Computed values

| Compound | Symmetry | Case | Method | Remark | Result |
|---|---|---|---|---|---|
| amorphous phase of In-Ga-Zn-O with 1:2:1 cation stoichiometry | - | O atom (bonded to 1 In and 2 Ga; 2.17 Å from the defect) at interstitial H (charge -1; as H on metal; nearest metals In at 1.7 Å, Ga at 2.5 Å, Ga at 3.1 Å, Ga at 3.1 Å and In at 3.2 Å) | r2SCAN meta-GGA | such values missed their lab check; a learned potential made the glass; usually not the lowest form at this charge | ¹⁷O NMR quadrupolar coupling parameter C_Q 5.98 MHz; quadrupolar asymmetry 0.67 |
| initially bare NiSi(010), in the setting Pnma, whose b is the shortest axis, after adsorbing 7.1 N per nm² | - | 1.13 nm² cell | r2SCAN+rVV10 | a rebuilt layer, which a real surface needn't reach; from a provisional projection; the starting surface has a lower form | avg. ICOHP of intact Si–Ni/Si–Si back bonds, before modification, surface Si binding 2 added N -2.40 eV; avg. ICOHP of intact Si–Ni/Si–Si back bonds, after modification, surface Si with 2 added N -1.84 eV |
| bare Al(111) surface | - | ordered monolayer of the alcohol C8H18O (R-OH → RO* + ½ H2, R = octyl) | r2SCAN+rVV10 on rev-vdW-DF2 geometries | this kind of calculation missed its lab check | grafting density σ with minimum energy per molecule (σ = 3.63, 4.15 or 4.84) 3.63 molecules/nm² |
| hexagonal La2O3 | P-3m1 | Hf on La's site next to a vacancy of O, charge 0, spin 1/2, on the O site with 4 La at a mean 2.39 Å, about Cs symmetry, nucleus: La with 7 O at 2.37 to 2.78 Å, 3.86 Å from the atom with the most spin | PBEsol on HSE06 geometries | hardly checked against measurements for such a metal; this charge is never the stable one; the orbital term is left out, and may be large; the isotropic part lacks core polarization | A_iso(¹³⁹La) -3.33 MHz; ¹³⁹La dipolar hyperfine term A_dip (A∥ = A_iso + 2A_dip) 2.63 MHz |
| an adlayer of hfac on Ir(100) | - | 1.86 nm² cell, hfac: hexafluoroacetylacetonate | r2SCAN+rVV10//rev-vdW-DF2 | not checked against measurements; a forced packing, past saturation | mean formation energy per adsorbate at 3.2 per nm², referenced to H₂O(g), CH₄(g), HF(g) and H₂(g) 9.25 eV; mean formation energy per adsorbate at 3.8 per nm², referenced to H₂O(g), CH₄(g), HF(g) and H₂(g) 9.76 eV |
| GaP | F-43m | cleavage on the (111) plane, cut between atomic planes 2.36 Å apart, with Ga outermost on one side and P on the other | r2SCAN meta-GGA | - | largest local moment μ_max for a cleavage gap opened by 1.9 Å without relaxation 0.12 μB; largest local moment μ_max for a cleavage gap opened by 2.6 Å without relaxation 0.14 μB; largest local moment μ_max for a cleavage gap opened by 3.6 Å without relaxation 0.15 μB |
| rutile germanium dioxide | P4₂/mnm, No. 136 | As–Si defect pair (As(Ge)–Si(Ge)), charge 0, spin 1/2, about C2v symmetry, nucleus: Ge with 6 O at 1.86 to 1.91 Å, 3.48 Å from the atom with the most spin, mean of 2 alike | HSE06 hybrid DFT | this charge is never the stable one; the isotropic part lacks core polarization | ⁷³Ge Fermi contact hyperfine interaction -17.2 MHz; anisotropic ⁷³Ge hyperfine coupling constant b (A∥ = a + 2b) -0.28 MHz |
| the aqueous oxidation of the Ge-Si bond of GeH(SiH3)(OH)-SiH3 (a cluster model of SiGe) by H2O2 with HF | - | 3 further explicit waters, etchant at 1 mol/L, its parts already together, multistep oxidation | PBE0-D3(BJ)/SMD//B3LYP-D4 | this method missed its lab check; ωB97M-V's barriers for Ge and SiGe are far above those from measured etch rates | Gibbs free energy barrier at 25 °C (largest rise from the reactants or any preceding minimum) 77.9 kJ/mol; log₁₀(k_TST/s⁻¹) per bond (25 °C, [preassociated etchant] = 1 M) -0.9 |
| [Ti(C₆H₄O₂)(OH)(H₂O)₄]+ in aqueous media | - | pentagonal bipyramidal, singlet, ligand bound by 2 phenolic O; ligand, in any protonation state: catecholate | ωB97M-V/SMD//B3LYP-D4 with no outer waters | - | energy of the highest occupied molecular orbital -8.073 eV; energy of the lowest unoccupied molecular orbital (which may be diffuse) -0.089 eV; implicit-solvent free energy of solvation -341.0 kJ/mol; dipole moment (origin at the center of mass) 17.31 D |
| aqueous conversion of [Pb(H3SiO4)(OH)(H2O)2] (seesaw, singlet, ligand bound by 1 O, protonated at O ×3) to [Pb(H3SiO4)(OH)(H2O)] (trigonal pyramidal, singlet, ligand bound by 1 O, protonated at O ×3) | - | balanced by liquid water; ligand, in any protonation state: silicate | LC-ωPBE-D3(BJ)/SMD//B3LYP-D4 with no outer waters | not checked against measurements | standard free energy change ΔG° at 25 °C -8.1 kJ/mol |
| reaction Rh(C2H4)2(acac)* → Rh(C2H4)2* + acac* on Rh(211) precovered with 11.2 H per nm² | - | 1.78 nm² cell, acac: acetylacetonate | harmonic transition-state theory on optB88-vdW//rev-vdW-DF2 | the same calculation in rev-vdW-DF2 missed its lab check on clean surfaces' barriers; may be too fast, as any rise to the separated fragments isn't counted | log10 k_fwd (s⁻¹) at 200 °C 9.3; log10 k_fwd (s⁻¹) at 300 °C 10.2; log10 k_fwd (s⁻¹) at 400 °C 10.8; log10 of the reactive sticking probability at 300 °C, assuming no blocking by the layer 0.0 |
| amorphous phase of In-Ga-Zn-O with 1:1:4 cation stoichiometry | - | O atom (bonded to 1 Ga and 3 Zn; 2.92 Å from the defect) at interstitial H (charge -1; as H on metal; nearest metals Zn at 1.6 Å, Ga at 2.2 Å, Ga at 2.6 Å, Ga at 3.0 Å and Zn at 3.1 Å) | r2SCAN meta-GGA | such values missed their lab check; a learned potential made the glass; usually not the lowest form at this charge; includes a lasting rearrangement of the glass | ¹⁷O NMR quadrupolar coupling parameter C_Q 2.34 MHz; quadrupolar asymmetry 0.69 |
| gas-phase oxidative addition MoHCp(CO)2 + CH3OH → MoH2(CH3O)Cp(CO)2 | - | - | ωB97X-D3(BJ) | a species has a lower, rearranged form | entropy of reaction at 298 K and 1 bar -171.2 J/(mol K); ZPE contribution to the enthalpy of reaction -2.7 kJ/mol |
| a-Ga-Zn-O (cation ratio Ga:Zn = 1:2) | - | O atom (neighbours Ga at 1.86 Å (which has 4 O), Ga at 1.91 Å (4 O), Zn at 2.05 Å (4 O), Zn at 2.05 Å (4 O); 3.43 Å from the defect) at an O vacancy (charge +2; the missing O was bonded to 1 Ga and 2 Zn; nearest metals Zn at 2.5 Å, Zn at 2.5 Å, Ga at 2.9 Å, Ga at 3.1 Å and Ga at 3.4 Å), 1 eV broadening, energies calibrated against the measured ZnO peak | LAK with a full core hole on r2SCAN geometries | not checked against measurements; a learned potential made the glass; includes a lasting rearrangement of the glass | oxygen K-edge photoabsorption cross section at peak 1 of 2 0.97 Mb; O K-edge absorption cross section at the 2nd of 2 peaks 1.02 Mb |
| Si(100)-(2×1), with one H on each dimer atom | - | reaction Si-H* + Sb(NMe2)3 → Si-Sb(NMe2)2* + HNMe2 (ligand exchange on a hydrogen-ended surface), 1.18 nm² cell | RPBE//r2SCAN+rVV10 | not checked against measurements; includes a rearrangement after desorption | overall energy barrier including desorption (largest rise from any state to a later one) 1.16 eV |
| surface reaction Si₃H₈* → SiH₃SiH₂SiH₂* + H* on nickel-terminated δ-Ni₂Si(100) (axes b < a < c) precovered with 13.4 silicon atoms/nm² | - | slab cell with a surface area of 1.05 nm² | rev-vdW-DF2 | the surface itself rearranges | breaking Si-H bond distance at the TS 1.73 Å; absolute value of the transition-state imaginary frequency, frozen slab 163 cm^-1; net Bader charge on the adsorbate in the activated complex -0.26 e; ZPE correction to E_a,fwd -0.05 eV |
| gaseous BH | - | name: boron monohydride | binary-encounter-Bethe (BEB) theory on G0W0 levels//ωB97X-D3(BJ) | not checked against measurements | total EI cross section (70 eV) 2.85 Å²; total EI cross section (100 eV) 2.64 Å²; total EI cross section (200 eV) 1.94 Å²; total EI cross section (500 eV) 1.08 Å²; total EI cross section (1000 eV) 0.643 Å² |
| an O vacancy with added NH near the interface of amorphous Al2O3 on amorphous In3GaZn2O8 | - | 0.4 Å into the amorphous In3GaZn2O8 from interface 1 | r2SCAN meta-GGA | one site in one model; a lower structure may be missing; the passivant doesn't stay bonded at the defect; includes a wider rearrangement of the stack; an unsure charge correction; not checked against measurements | E_b vs. free NH radical (E_F = E_VBM of a-In₃GaZn₂O₈, positive if bound) 3.84 eV |
| 4H-SiC | P63mc | F on C's site next to Ti on Si's site, 4H polytype, charge +3, on the C site with 4 Si at 1.88 to 1.90 Å and the Si site with 4 C at 1.88 to 1.89 Å | r2SCAN meta-GGA | such values missed their lab check | average change in carbon 1s binding energy from its perfect-crystal value for 2 atoms 2.5 Å from the defect center (initial-state approximation) 1.02 eV; Si 2p initial-state CLS (binding-energy scale, perfect-crystal reference) of one atom at a distance of 2.5 Å from the defect centre 2.17 eV; C 1s initial-state CLS (binding-energy scale, perfect-crystal reference) of one atom at a distance of 2.6 Å from the defect centre 0.99 eV; average change in silicon 2p binding energy from its perfect-crystal value for 2 atoms 2.7 Å from the defect center (initial-state approximation) 2.07 eV; C 1s initial-state CLS (binding-energy scale, perfect-crystal reference) of one atom at a distance of 3.0 Å from the defect centre 1.76 eV; initial-state C 1s ΔBE referenced to the defect-free host (1 atom, distance to defect center 3.1 Å, algebraic minimum over 2 nonequivalent sites at that distance) 1.36 eV |
| elementary step NH₃* + Br* ⟶ NH₂* + HBr* on Br-precovered Mo(321) at 6.3 Br per nm² | - | slab cell with a surface area of 1.11 nm² | harmonic transition-state theory on RPBE//rev-vdW-DF2 | the layer rearranges into a higher form than its reference, and a lower one may exist | log10 of the forward rate constant in s⁻¹ at 200 °C, per site at unit coverages -4.1; log10 of the forward rate constant in s⁻¹ at 300 °C, per site at unit coverages -1.2; log10 of the forward rate constant in s⁻¹ at 400 °C, per site at unit coverages 0.9 |
| HfZrO4 | P-1 | Mn on Hf's site, an ordered alloy, with the pure elements as reservoirs | r2SCAN with HSE06 band edges | not checked against measurements | defect formation enthalpy with the Fermi energy at midgap 6.19 eV; favored charge state for the Fermi level at the gap center -1 e |
| SiHI₂ on Si-terminated CoSi₂(111) with 1.3 iPr-amd nm⁻² preadsorbed | - | 1.49 nm² cell, iPr-amd: N,N'-diisopropylacetamidinate | RPBE//rev-vdW-DF2 | the same calculation in rev-vdW-DF2 missed its lab check on clean surfaces | formation energy w.r.t. HI(g) + SiH₄(g) + H₂(g) -0.59 eV |
| bare θ-TaN(0001), ending in Ta | - | ordered monolayer of the carboxylic acid C19H38O2 (R-COOH → RCOO* + ½ H2, R = octadecyl) | BEEF-vdW on rev-vdW-DF2 geometries | this kind of calculation missed its lab check; at one density or more, a carboxylate has bent over, and binds through its carbon too; at one density or more, a packing with broken molecules is lower, so the layer may not last | grafting density σ with minimum energy per molecule (σ = 3.84, 4.48 or 5.38) 3.84 molecules/nm² |
| palladium silicide | P-62m, No. 189 | Mn diffusion via vacancies, substituting for Pd, as a complex with a vacant Pd site | r2SCAN meta-GGA | this method missed its lab check | activation energy of diffusion at a fixed vacancy concentration 1.10 eV |